First-principles data

R-3c Cr2O3(10-11) on C2/c LiTa3O8(010)
functional: r2SCAN+rVV10 with HSE06 band edges
VBM of Cr<sub>2</sub>O<sub>3</sub> relative to LiTa<sub>3</sub>O<sub>8</sub>: 0.75 eV
CBM of Cr<sub>2</sub>O<sub>3</sub> relative to LiTa<sub>3</sub>O<sub>8</sub>: 0.39 eV

Pd3B on GaN(0001)
functional: DFT-r2SCAN
areal energy density of the interface: 1.40 J/m²

hexagonal C (0001) on a trigonal AlPO<sub>4</sub> (0001) substrate
functional: r2SCAN+rVV10
shortest nearest-neighbor distance across the interface: 3.07 Å
interfacial dipole: -0.08 eV

rhombohedral MoS<sub>2</sub> (0001) covered by hexagonal GaS (0001)
functional: r2SCAN+rVV10 with HSE06 band edges
VBM of GaS relative to MoS<sub>2</sub>: -0.43 eV
CBM of GaS relative to MoS<sub>2</sub>: 0.44 eV

VPt3 on GaN(0001)
functional: DFT-r2SCAN
areal energy density of the interface: 1.21 J/m²

Si (100)/MoSi<sub>2</sub> interface, with segregated Sr
functional: r2SCAN with HSE06 band edges
remark: this method failed its lab check
electron barrier height: 0.49 eV
hole barrier height: 0.63 eV

AlGaSb<sub>2</sub> (110)/Os interface
functional: DFT-r2SCAN
areal energy density of the interface: 1.33 J/m²

a-Ta<sub>0.6</sub>Hf<sub>0.4</sub>O<sub>2.3</sub> on a GaAs substrate
functional: DFT-r2SCAN
remark: a learned potential made the glass; this method failed its lab check
dielectric film density: 7.550 g/cm³
ε<sub>∞</sub> of the gate dielectric: 4.013

I-42d ZnSiAs2(100) on F-43m AlP(100), fit 2
functional: r2SCAN+rVV10 with dielectric-dependent hybrid r2SCAN band edges
remark: not checked against measurements
VBM of ZnSiAs<sub>2</sub> relative to AlP: 1.06 eV
CBM of ZnSiAs<sub>2</sub> relative to AlP: 0.28 eV

a-Hf<sub>0.9</sub>La<sub>0.1</sub>O<sub>1.67</sub>N<sub>0.19</sub> on a 3C-SiC substrate
functional: DFT-r2SCAN
remark: a learned potential made the glass; this method failed its lab check
dielectric film density: 8.786 g/cm³
ε<sub>∞</sub> of the gate dielectric: 4.426

InP (100)/MoIr interface
functional: DFT-r2SCAN
areal energy density of the interface: 0.77 J/m²

Si (100)/Au<sub>3</sub>Cu interface
functional: DFT-r2SCAN
areal energy density of the interface: 0.38 J/m²

a-ScO<sub>0.91</sub>N<sub>0.39</sub> on a Ge substrate
functional: r2SCAN with hybrid band edges
remark: a learned potential made the glass; this method failed its lab check
conduction band offset (ScO0.91N0.39 relative to Ge): 1.969 eV
valence band offset (hole barrier): 1.381 eV

Pt<sub>3</sub>Sr gate electrode on a-HfO<sub>2</sub>
functional: DFT-r2SCAN
remark: a learned potential made the glass; this method failed a lab check: effective work function on HfO₂
EWF: 3.874 eV

WSi2N4 on GeSe
functional: r2SCAN+rVV10 with HSE06 band edges
remark: this method failed a lab check: barrier for holes
VBM of GeSe relative to WSi<sub>2</sub>N<sub>4</sub>: 0.756 eV

c-BN (110)/V<sub>3</sub>Sb interface
functional: DFT-r2SCAN
areal energy density of the interface: 3.21 J/m²

Rh (001)–orthorhombic perovskite-type CaTiO<sub>3</sub> (100) interface
functional: r2SCAN+rVV10
interlayer distance at the interface: 1.83 Å

trigonal HfTe<sub>2</sub> (0001) on a hexagonal Si<sub>3</sub>N<sub>4</sub> (0001) substrate
functional: r2SCAN+rVV10
remark: this method failed a lab check: work of separation
separation work: 0.44 J/m²

tetragonal YSi<sub>2</sub> (001) contact on rhombohedral BaTiO<sub>3</sub> (11-20)
functional: r2SCAN+rVV10 with HSE06 band edges
remark: this method failed a lab check: a barrier's change between two metals on one substrate
electron barrier height: 0.21 eV
hole barrier height: 3.45 eV

monoclinic La<sub>2</sub>Si<sub>2</sub>O<sub>7</sub> (001) on a fcc Al (100) substrate
functional: r2SCAN+rVV10
remark: an idealized interface; this method failed its lab check
high-frequency (clamped-ion) inverse interface capacitance: 2.0 m²/F
ΔEOT in the optical (ion-clamped) limit: 0.7 Å

P-6m2 WN(10-10) on P-62m TaN(11-20)
functional: r2SCAN+rVV10
shortest nearest-neighbor distance across the interface: 2.01 Å

cubic Ir (100) contact on cubic MgS (100)
functional: r2SCAN+rVV10 with HSE06 band edges
remark: this method failed a lab check: a barrier's change between two metals on one substrate
electron barrier height: 1.21 eV
hole barrier height: 2.62 eV

HfSeS on Mo0.75W0.25Te2
functional: r2SCAN+rVV10 with HSE06 band edges
CBM of HfSeS relative to Mo<sub>0.75</sub>W<sub>0.25</sub>Te<sub>2</sub>: -0.980 eV

junction between K<sub>0.5</sub>Ag<sub>0.5</sub>NbO<sub>3</sub> and CaHfO<sub>3</sub>, coherently strained to (001)-oriented SrTiO<sub>3</sub>
functional: a dielectric-dependent hybrid + SOC
VBM of K<sub>0.5</sub>Ag<sub>0.5</sub>NbO<sub>3</sub> relative to CaHfO<sub>3</sub>: 0.752 eV
calculated band gap of K<sub>0.5</sub>Ag<sub>0.5</sub>NbO<sub>3</sub>: 2.588 eV
calculated band gap of CaHfO<sub>3</sub>: 6.712 eV